Computed values

* B1 BaS: GGA-PBEsol νH 0.261, polycrystalline longitudinal elastic wave velocity vl 4.308 km/s, polycrystalline shear wave velocity 2.451 km/s, Debye temperature from elastic constants 255.8 K